Simulation summary

tetragonal BaTiO3 [P4mm] was studied in HSE06, where its computed band gap equals 3.33 eV. In the lab, it shows a band gap of 3.3 eV (perovskite, approximate).
Within r²SCAN+D3(BJ), ordered MoSe₁.₂₅S₀.₇₅ [Cm] (+1% axial strain along [010] at fixed cross-section) is found to have a computed band gap of 0.96 eV.
Within HSE06@PBE, ordered MoS₀.₂₅Se₁.₇₅ [P3m1] (-3.6% equibiaxial strain in (0001)) is found to have a computed band gap of 1.14 eV.
HfWO4 [Cmmm] (-0.5% biaxial strain in the (001) plane) was studied in r²SCAN, where its computed band gap equals 0.00 eV.